DFT results

With HSE06 on r2SCAN+rVV10 geometries, we obtain for calcium-doped tetragonal HfO₂ (space group P42/nmc) with Ca on 6.25% of its cation sites and compensating vacancies on 3.12% of its O sites (lattice-matched to the polar phase's (001) plane under 0% biaxial strain, own minimum-energy orientation, cation disorder from a single Hf₃₀Ca₂O₆₂ SQS) (remark: the same calculation in r2SCAN+rVV10 missed its lab check; the tetragonal cell is distorted, and is tetragonal only on average) an energy relative to the polar Pca21 film of -0.2 meV per formula unit.
Calculations on orthorhombic Pca2₁ ZrO₂ (pinned to the (011) surface mesh of the polar phase at 0% biaxial strain, own lowest-energy film orientation) with r²SCAN (remark: not checked against measurements) yield an energy relative to the polar Pca21 film of 0.0 meV per formula unit.
With DFT-LDA, we obtain for antipolar o-HfO₂ (Pbca) with 6.25% Y cation substitution compensated by 1.56% vacancies on the O sublattice (lattice-matched to the polar phase's (001) plane under +1% biaxial strain, own minimum-energy orientation, cation disorder from a single Hf₃₀Y₂O₆₃ SQS) (remark: not checked against measurements) an energy relative to the polar Pca21 film of -14.2 meV per formula unit.
Calculations on Ba-substituted polar orthorhombic Hf₀.₅Zr₀.₅O₂ with Ba on 3.12% of cation sites and 1.56% of the O sites vacant to compensate it (lattice-matched to the polar phase's (111) plane under -3% biaxial strain, own minimum-energy orientation, cation disorder from a single Zr₁₆Hf₁₅BaO₆₃ SQS) with HSE06 on r2SCAN+rVV10 geometries (remark: not checked against measurements) yield an energy relative to the polar Pca21 film of 0.0 meV per formula unit.